Computed values

Compound	Case	Functional	Remark	¹⁷O NMR quadrupolar coupling parameter C_Q [MHz]
amorphous InGaZnO4 (cooled at 270 K/ps)	O atom (bonded to 1 In and 2 Ga; 2.29 Å from the defect) at an O vacancy (charge +2; the missing O was bonded to 2 In and 1 Ga; nearest metals Ga at 2.1 Å, In at 2.4 Å, In at 2.8 Å, Ga at 3.5 Å and In at 3.8 Å)	LAK on r2SCAN geometries	such values missed their lab check; a learned potential made the glass; includes a lasting rearrangement of the glass	5.79